Simulation summary

| Crystal | Symmetry | Case | Functional | Remark | Result |
|---|---|---|---|---|---|
| FeMn4CoPt4 | Amm2 | - | PBEsol | - | net magnetic moment μ 1.56 μB/atom |
| MnFeB$_{2}$ | Amm2, orthorhombic | (010) face, 7.2 Å film | HISS | - | average DOS within approximately ±0.2 eV of the Fermi level 0.207 states/eV per atom; spin polarization around the Fermi energy 16.57 %; highest spin moment of any atom 3.810 μB |
| Bi$_{3}$InSe$_{6}$ | Cm, monoclinic | point defect Hf$_{Bi}$ (site 1 of 3), 1 in 9 | HSE06+D3(BJ) | doubtful | total spin moment m$_{s}$ of the cell 0.500 μB; highest spin moment of any atom 0.071 μB |
| Ru$_{6}$Al$_{4}$SiGe | C2/m, monoclinic | - | TM | - | average DOS within approximately ±0.4 eV of the Fermi level 0.570 states/eV per atom |